formula	system	method	remark	result
polar orthorhombic (Pca21) HfO2 with uncompensated vacancies on 3.12% of the O sites	(001) film at 0% biaxial strain, Hf32O62 cell, single domain, axis 1 the long one and 3 along the polarization as counted from fluorite	PBEsol	not checked against measurements	e33 -1.59 C/m²; e31 -1.37 C/m²; e32 -1.37 C/m²; e15 -0.18 C/m²; e24 0.70 C/m²
polar orthorhombic (Pca21) Hf0.5Zr0.5O2 with Mg on 9.38% of the cation sites and compensating vacancies on 4.69% of the O sites	stress-free, one quasi-random Zr15Hf14Mg3O61 cell, single domain, axis 1 the long one and 3 along the polarization as counted from fluorite	PBEsol	not checked against measurements	e33 -0.84 C/m²; e31 0.33 C/m²; e32 -0.94 C/m²; e15 0.27 C/m²; e24 0.96 C/m²
wurtzite AlN doped with 8.33% Gd on the cation sites	(0001) growth plane, -1% biaxial strain, one quasi-random Al44Gd4N48 simulation cell, free of domain walls	r²SCAN	not checked against measurements	e33 1.37 C/m²; e31 -0.66 C/m²; e15 -0.41 C/m²; e31,f piezoelectric coefficient of a substrate-clamped film -1.11 C/m²
polar orthorhombic (Pca21) ZrO2 with Ba on 3.12% of the cation sites and Ta on 6.25% of the cation sites	stress-free, one quasi-random Zr29Ta2BaO64 cell, single domain, axis 1 the long one and 3 along the polarization as counted from fluorite	r²SCAN	not checked against measurements	e33 -1.64 C/m²; e31 -2.42 C/m²; e32 -1.97 C/m²; e15 -0.29 C/m²; e24 0.83 C/m²
wurtzite Al0.75Sc0.25N alloyed with Zn and Hf at 4.17% and 4.17% of the cation sites, respectively	single-domain, fully relaxed Al32Sc12Hf2Zn2N48 supercell, one special quasi-random structure	LDA	not checked against measurements	e33 2.63 C/m²; e31 -0.78 C/m²; e15 -0.30 C/m²; e31,f piezoelectric coefficient of a substrate-clamped film -2.51 C/m²
polar Pca2₁ HfO2 with cation-site fractions of 12.5% Ga and 12.5% Nb	no applied stress, random alloy modelled by one Hf24Ga4Nb4O64 SQS, single-domain, axis convention: 1 the longest axis, 3 parallel to P on the fluorite-referenced branch	r2SCAN+rVV10	not checked against measurements; functionals disagree widely	e33 -1.86 C/m²
wurtzite AlN doped with 33.3% Y on the cation sites	(0001) growth plane, -1% biaxial strain, one quasi-random Al32Y16N48 simulation cell, free of domain walls	PBEsol	not checked against measurements	e33 2.00 C/m²; e31 -0.87 C/m²; e15 -0.52 C/m²; e31,f piezoelectric coefficient of a substrate-clamped film -2.00 C/m²
wurtzite Al0.83Sc0.17N doped with 33.3% Ga on the cation sites	single-domain, fully relaxed Al24Ga16Sc8N48 supercell, one special quasi-random structure	LDA	not checked against measurements	e33 1.68 C/m²; e31 -0.65 C/m²; e15 -0.34 C/m²; e31,f piezoelectric coefficient of a substrate-clamped film -1.35 C/m²
polar orthorhombic (Pca21) Hf0.5Zr0.5O2 with Ce on 6.25% of the cation sites	(111) film at -2% biaxial strain, one quasi-random Hf15Zr15Ce2O64 cell, single domain, axis 1 the long one and 3 along the polarization as counted from fluorite	r2SCAN+rVV10	not checked against measurements	e33 -1.99 C/m²; e31 -1.22 C/m²; e32 -1.74 C/m²; e15 -0.11 C/m²; e24 0.74 C/m²
polar orthorhombic (Pca21) HfO2 with Yb on 12.5% of the cation sites and compensating vacancies on 3.12% of the O sites	no applied stress, random alloy modelled by one Hf28Yb4O62 SQS, single-domain, axis convention: 1 the longest axis, 3 parallel to P on the fluorite-referenced branch	PBEsol	not checked against measurements	e33 -0.58 C/m²; e31 0.10 C/m²; e32 -0.97 C/m²; e15 0.26 C/m²; e24 0.70 C/m²
polar orthorhombic (Pca21) HfO2 with Ba on 3.12% of the cation sites and compensating vacancies on 1.56% of the O sites	(111)-oriented film, ε = +3% (biaxial), one Hf31BaO63 special quasirandom structure, monodomain, x1 along the long cell axis, x3 along P referenced to fluorite	LDA	not checked against measurements; functionals disagree widely	e33 -1.54 C/m²
wurtzite GaN alloyed with Zn and Hf at 8.33% and 8.33% of the cation sites, respectively	(0001) growth plane, 0% biaxial strain, one quasi-random Ga40Zn4Hf4N48 simulation cell, free of domain walls	r2SCAN+rVV10	not checked against measurements	e33 1.19 C/m²; e31 -0.51 C/m²; e15 -0.29 C/m²; e31,f piezoelectric coefficient of a substrate-clamped film -0.89 C/m²
wurtzite GaN with Be on 12.5% of the cation sites and Ti on 12.5% of the cation sites	stress-free, one quasi-random Ga36Be6Ti6N48 cell, single domain	HSE06	not checked against measurements	e33 0.97 C/m²; e31 -0.33 C/m²; e15 -0.16 C/m²; e31,f piezoelectric coefficient of a substrate-clamped film -0.65 C/m²
Ge-substituted Pca2₁ ZrO2, 6.25% of cation sites	(001)-oriented film, ε = 0% (biaxial), one Zr30Ge2O64 special quasirandom structure, monodomain, x1 along the long cell axis, x3 along P referenced to fluorite	LDA	not checked against measurements	e33 -1.95 C/m²; e31 -1.67 C/m²; e32 -2.01 C/m²; e15 -0.24 C/m²; e24 0.96 C/m²
wurtzite GaN doped with 25% Yb on the cation sites	single-domain, fully relaxed Ga36Yb12N48 supercell, one special quasi-random structure	PBEsol	not checked against measurements	e33 1.56 C/m²; e31 -0.57 C/m²; e15 -0.29 C/m²; e31,f piezoelectric coefficient of a substrate-clamped film -1.31 C/m²
wurtzite AlN alloyed with Mg and Si at 16.7% and 16.7% of the cation sites, respectively	(0001) growth plane, +1% biaxial strain, one quasi-random Al32Mg8Si8N48 simulation cell, free of domain walls	r²SCAN	not checked against measurements	e33 1.59 C/m²; e31 -0.50 C/m²; e15 -0.22 C/m²; e31,f piezoelectric coefficient of a substrate-clamped film -1.00 C/m²
polar orthorhombic Hf0.5Zr0.5O2 whose cation sites are 3.12% Y and 3.12% Gd, with 1.56% of the O sites vacant to compensate	no applied stress, random alloy modelled by one Hf15Zr15YGdO63 SQS, single-domain, axis convention: 1 the longest axis, 3 parallel to P on the fluorite-referenced branch	r2SCAN+rVV10	not checked against measurements	e33 -1.50 C/m²; e31 -1.34 C/m²; e32 -1.64 C/m²; e15 -0.19 C/m²; e24 0.64 C/m²
wurtzite Al0.67Sc0.33N carrying Mg on the cation sublattice at 2.08% site occupancy and O on the anion sublattice at 2.08% site occupancy	single-domain, fully relaxed Al31Sc16MgN47O supercell, one special quasi-random structure	PBEsol	not checked against measurements	e33 2.83 C/m²; e31 -0.80 C/m²; e15 -0.24 C/m²; e31,f piezoelectric coefficient of a substrate-clamped film -2.95 C/m²
wurtzite AlN with Mg on 16.7% of the cation sites and Ti on 16.7% of the cation sites	(0001) film at -3% biaxial strain, one quasi-random Al32Mg8Ti8N48 cell, single domain	PBEsol	not checked against measurements	e33 1.15 C/m²; e31 -0.74 C/m²; e15 -0.47 C/m²; e31,f piezoelectric coefficient of a substrate-clamped film -1.18 C/m²
wurtzite AlN alloyed with Sr and Zr at 4.17% and 4.17% of the cation sites, respectively	single-domain, fully relaxed Al44Sr2Zr2N48 supercell, one special quasi-random structure	HSE06	not checked against measurements	e33 1.71 C/m²; e31 -0.59 C/m²; e15 -0.36 C/m²; e31,f piezoelectric coefficient of a substrate-clamped film -1.19 C/m²
wurtzite GaN with Li on 8.33% of the cation sites and Si on 16.7% of the cation sites	stress-free, one quasi-random Ga36Si8Li4N48 cell, single domain	LDA	not checked against measurements	e33 0.85 C/m²; e31 -0.41 C/m²; e15 -0.31 C/m²; e31,f piezoelectric coefficient of a substrate-clamped film -0.61 C/m²
polar orthorhombic (Pca21) ZrO2 with Mn on 3.12% of the cation sites and compensating vacancies on 1.56% of the O sites	stress-free, one quasi-random Zr31MnO63 cell, single domain, axis 1 the long one and 3 along the polarization as counted from fluorite	PBEsol	not checked against measurements	e33 -1.41 C/m²; e31 -1.44 C/m²; e32 -1.75 C/m²; e15 -0.23 C/m²; e24 0.74 C/m²
wurtzite AlN with In on 16.7% of the cation sites	(0001) film at 0% biaxial strain, one quasi-random Al40In8N48 cell, single domain	r²SCAN	not checked against measurements	e33 1.32 C/m²; e31 -0.57 C/m²; e15 -0.34 C/m²; e31,f piezoelectric coefficient of a substrate-clamped film -0.95 C/m²
wurtzite AlN with Mg on 16.7% of the cation sites and Ti on 16.7% of the cation sites	stress-free, one quasi-random Al32Mg8Ti8N48 cell, single domain	LDA	not checked against measurements	e33 2.11 C/m²; e31 -0.66 C/m²; e15 -0.27 C/m²; e31,f piezoelectric coefficient of a substrate-clamped film -1.77 C/m²
polar orthorhombic (Pca21) HfO2 with La on 12.5% of the cation sites and compensating vacancies on 3.12% of the O sites	no applied stress, random alloy modelled by one Hf28La4O62 SQS, single-domain, axis convention: 1 the longest axis, 3 parallel to P on the fluorite-referenced branch	PBEsol	not checked against measurements	e33 -0.27 C/m²; e31 -0.97 C/m²; e32 -1.07 C/m²; e15 -0.02 C/m²; e24 0.63 C/m²
wurtzite GaN with Zn on 33.3% of the cation sites and Ta on 16.7% of the cation sites	stress-free, one quasi-random Ga24Zn16Ta8N48 cell, single domain	PBEsol	not checked against measurements	e33 1.41 C/m²; e31 -0.43 C/m²; e15 -0.17 C/m²; e31,f piezoelectric coefficient of a substrate-clamped film -1.03 C/m²
polar orthorhombic (Pca21) HfO2 with Mn on 3.12% of the cation sites and compensating vacancies on 1.56% of the O sites	no applied stress, random alloy modelled by one Hf31MnO63 SQS, single-domain, axis convention: 1 the longest axis, 3 parallel to P on the fluorite-referenced branch	LDA	not checked against measurements	e33 -1.36 C/m²; e31 -1.18 C/m²; e32 -1.35 C/m²; e15 -0.15 C/m²; e24 0.68 C/m²
polar orthorhombic (Pca21) HfO2 with Gd on 12.5% of the cation sites and compensating vacancies on 3.12% of the O sites	(111)-oriented film, ε = -2% (biaxial), one Hf28Gd4O62 special quasirandom structure, monodomain, x1 along the long cell axis, x3 along P referenced to fluorite	PBEsol	not checked against measurements	e33 -1.09 C/m²; e31 -0.50 C/m²; e32 -1.01 C/m²; e15 0.13 C/m²; e24 0.69 C/m²
wurtzite AlN with In on 25% of the cation sites	stress-free, one quasi-random Al36In12N48 cell, single domain	PBEsol	not checked against measurements	e33 1.37 C/m²; e31 -0.61 C/m²; e15 -0.39 C/m²; e31,f piezoelectric coefficient of a substrate-clamped film -1.05 C/m²
Y-substituted wurtzite AlN (8.33% of all cation sites) with substitution limited to every second c-plane cation layer	Al44Y4N48 supercell, zero stress, monodomain	PBEsol	not checked against measurements	e33 1.69 C/m²; e31 -0.66 C/m²; e15 -0.38 C/m²; e31,f piezoelectric coefficient of a substrate-clamped film -1.27 C/m²
wurtzite Al0.67Sc0.33N doped with 16.7% In on the cation sites	single-domain, fully relaxed Al24Sc16In8N48 supercell, one special quasi-random structure	PBEsol	not checked against measurements	e33 2.31 C/m²; e31 -0.70 C/m²; e15 -0.28 C/m²; e31,f piezoelectric coefficient of a substrate-clamped film -2.20 C/m²
polar orthorhombic (Pca21) HfO2 with Dy on 18.8% of the cation sites and compensating vacancies on 4.69% of the O sites	no applied stress, random alloy modelled by one Hf26Dy6O61 SQS, single-domain, axis convention: 1 the longest axis, 3 parallel to P on the fluorite-referenced branch	r2SCAN+rVV10	not checked against measurements; the polar phase is strongly distorted	e33 -0.31 C/m²; e31 0.36 C/m²; e32 -0.17 C/m²; e15 0.27 C/m²; e24 0.62 C/m²